Simulation summary

At the r2SCAN+rVV10 level, the tetragonal polymorph of ZrO$_2$ (P42/nmc) with 6.25% of its cation sites taken by Ge and 6.25% by Ce (σ = 0, single SQS configuration, Zr$_{28}$Ge$_2$Ce$_2$O$_{64}$) (remark: this method missed its lab check) shows an energy above the polar orthorhombic phase (Pca2_1) of -57.4 meV per formula unit.

At the r2SCAN+rVV10 level, N,F-codoped monoclinic HfO$_2$ (P21/c) with N on 3.12% and F on 3.12% of anion sites (Hf$_{32}$O$_{60}$N$_2$F$_2$ supercell, zero stress) (remark: not checked against measurements) shows an energy above the polar orthorhombic phase (Pca2_1) of -51.4 meV per formula unit.

At the LDA level, lithium-doped HfO$_2$, monoclinic P21/c polymorph, 6.25% cation-site substitution, 4.69% of O sites vacant as compensation (σ = 0, single SQS configuration, Hf$_{30}$Li$_2$O$_{61}$) (remark: not checked against measurements) shows an energy above the polar orthorhombic phase (Pca2_1) of -43.3 meV per formula unit.

According to r²SCAN, P21/c ZrO$_2$ with 6.25% of the cations replaced by Y and 3.12% by Mo (σ = 0, single SQS configuration, Zr$_{29}$Y$_2$MoO$_{64}$) (remark: not checked against measurements) has an energy above the polar orthorhombic phase (Pca2_1) of -41.6 meV per formula unit.

At the GGA-PBEsol level, monoclinic (P21/c) HfO2 with Al on 6.25% of the cation sites and V on 6.25% of the cation sites (stress-free, one quasi-random Hf28Al2V2O64 cell) (remark: not checked against measurements) shows an energy above the polar orthorhombic phase (Pca2_1) of -50.6 meV per formula unit.

According to HSE06 on r2SCAN+rVV10 geometries, holmium-doped ZrO$_2$, monoclinic P21/c polymorph, 12.5% cation-site substitution, 3.12% of O sites vacant as compensation (σ = 0, single SQS configuration, Zr$_{28}$Ho$_4$O$_{62}$) (remark: not checked against measurements; a more distorted form of the stress-free polar phase is lower) has an energy above the polar orthorhombic phase (Pca2_1) of -53.5 meV per formula unit.

According to r²SCAN, Hf$_{0.5}$Zr$_{0.5}$O$_2$ + 12.5 at.% Ho (cation basis), orthorhombic Pbca, antipolar, with 3.12% of O sites empty to balance the dopant charge (σ = 0, single SQS configuration, Hf$_{14}$Zr$_{14}$Ho$_4$O$_{62}$) (remark: not checked against measurements) has an energy above the polar orthorhombic phase (Pca2_1) of -0.5 meV per formula unit.

At the r2SCAN+rVV10 level, antipolar o-HfO$_2$ (Pbca) with 6.25% of cation sites occupied by Al and 3.12% by W (σ = 0, single SQS configuration, Hf$_{29}$Al$_2$WO$_{64}$) (remark: not checked against measurements) shows an energy above the polar orthorhombic phase (Pca2_1) of -3.8 meV per formula unit.